Computed values

| compound | case | functional | Bader charge of the reacting Ti atom at the transition state [e] | Bader charge of the reacting O atom at the transition state [e] | Bader charge of the reacting N atom at the transition state [e] | Bader charge of the reacting H atom at the transition state [e] |
|---|---|---|---|---|---|---|
| hydroxylated (001) surface of anatase TiO2, bearing 4.7 terminal OH groups per square nanometre | reaction OH* + N2H4 → NHNH2* + H2O (surface group's replacement), periodic surface cell, 1.28 nm² | r2SCAN+rVV10 | 2.24 | -1.24 | -0.80 | 0.60 |